## CrPd3Au (C2/c, no. 15)
r²SCAN results
remark: not the ground state
atomic volume: 15.4 Å^3/atom